Computed values

Crystal, Space group, System, Method, Remark, Substitutional energy [eV]
CrHfSi, "Pnma, no. 62", "vanadium atom occupying a hafnium lattice site, 1 in 8", PET-MAD-S 1.6 (machine-learned potential), -, 0.83
2H-tantalum disulphide, "P6_3/mmc, no. 194", "lead atom occupying a tantalum lattice site, 1 in 8", rev-vdW-DF2, doubtful: it includes the strain energy of another functional's geometry, 5.73
Nb3Al5, P4/mmm, "Ga substituting for Al (next to 6 Al and 6 Nb), 1 in 20", PBEsol, -, 0.05
O3SrZn2, "Immm, no. 71", "gallium atom occupying a zinc lattice site, 1 in 18", SevenNet-l3i5+D3(BJ) (machine-learned potential), -, -0.36
Ge2LaMgRu2, "P4mm, no. 99", "copper atom occupying a ruthenium lattice site, 1 in 8", PET-OMat-S (machine-learned potential), -, 0.91
Ga4GeSb2Te, "I-42m, no. 121", "bismuth atom occupying an antimony lattice site, 1 in 10", PBEsol, -, 0.42
HfLaNO2, "I2_12_12_1, no. 24", "sulfur atom occupying a nitrogen lattice site, 1 in 6", SCAN+rVV10, doubtful: it includes the strain energy of another functional's geometry, 1.96
D03 triiron aluminide, -, "copper atom occupying an iron lattice site (next to 8 Fe), 1 in 24", PET-OMat-S (machine-learned potential), -, 0.62
FePt3, "P4/mmm, no. 123", "iridium atom occupying a platinum lattice site (site 2 of 2), 1 in 24", PBEsol, -, 0.41
N2PSnTi4, "P-6m2, no. 187", "zirconium atom occupying a titanium lattice site (site 2 of 2), 1 in 16", r²SCAN+rVV10, -, 0.13
F6GeHg, "R-3, no. 148", "indium atom occupying a mercury lattice site, 1 in 4", optB88-vdW, doubtful: it includes the strain energy of another functional's geometry, -2.63
CuInSiTe4, "I-4, no. 82", "cobalt atom occupying a copper lattice site, 1 in 5", MACE-MPA-0 (machine-learned potential), -, 0.77
Ca2Ta2O7 (calcium pyrotantalate), "Fd-3m, no. 227", "germanium atom occupying an oxygen lattice site (next to 4 Ca), 1 in 28", PBEsol, -, 9.60
S2SeY2, "Immm, no. 71", "arsenic atom occupying a sulfur lattice site, 1 in 14", r²SCAN+D3(BJ)-ATM, doubtful: it includes the strain energy of another functional's geometry, 3.49
Ba5Ta4O15, P-3m1, "P substituting for O (site 1 of 3), 1 in 15", PBEsol, -, 6.83
PtCoO2, R-3m, "Zn substituting for Co, 1 in 7", PBEsol, -, 0.17
Ag6AuPd, "P-6m2, no. 187", "copper atom occupying a gold lattice site, 1 in 6", HSE06, -, 0.43
FeNi6Pd, "P-6m2, no. 187", "manganese atom occupying a nickel lattice site (site 1 of 2), 1 in 18", r²SCAN+rVV10, doubtful: it includes the strain energy of another functional's geometry, -0.59
Mo2S7TeTi2, "P3m1, no. 156", "indium atom occupying a titanium lattice site (3-fold site), 1 in 8", rVV10, -, 3.01
GaPd4Sn3Y2, "C222, no. 21", "platinum atom occupying a palladium lattice site (site 2 of 3), 1 in 12", HSE06, -, -0.07
Ga3Ir4NiY2, "C222, no. 21", "germanium atom occupying a gallium lattice site (4-fold site), 1 in 9", PET-MAD-S 1.6 (machine-learned potential), -, -0.36
Al2C, "P6_3/mmc, no. 194", "lead atom occupying an aluminum lattice site, 1 in 36", rVV10, doubtful: it includes the strain energy of another functional's geometry, 3.18
Mg2S3SeZn2, "R3m, no. 160", "copper atom occupying a zinc lattice site (next to 4 S), 1 in 8", r2SCAN, -, 2.02
As2Ga4NP, "Pmm2, no. 25", "sulfur atom occupying a phosphorus lattice site, 1 in 4", MACE-MPA-0 (machine-learned potential), -, -0.48
BiGaLaSb, "P2_1, no. 4", "germanium atom occupying a bismuth lattice site, 1 in 8", optB88-vdW, doubtful: it includes the strain energy of another functional's geometry, 0.31
AgIn3Ti4, "Fmmm, no. 69", "cadmium atom occupying an indium lattice site (next to 4 Ag and 8 Ti), 1 in 12", r2SCAN, -, 0.64
GeMn2, "P6_3/mmc, no. 194", "platinum atom occupying a manganese lattice site (11-fold site), 1 in 24", SevenNet-0 (machine-learned potential), -, -0.40
AlMg3Zn8, "R3m, no. 160", "gallium atom occupying an aluminum lattice site, 1 in 4", SevenNet-l3i5 (machine-learned potential), -, -0.04
CrMg3N4, "Pmn2_1, no. 31", "oxygen atom occupying a nitrogen lattice site (site 2 of 3), 1 in 16", HSE06, -, -3.51
Cd2Ge2P3As, C2, "C substituting for As, 1 in 4", MACE-MPA-0 (machine-learned potential), -, 2.37
orthorhombic ZnSiN2, Pna21, "Sb substituting for Zn, 1 in 8", r²SCAN+D4, doubtful: it includes the strain energy of another functional's geometry, 5.77
IrRuY4, "C2/c, no. 15", "gold atom occupying an iridium lattice site, 1 in 4", HSE06, -, 0.52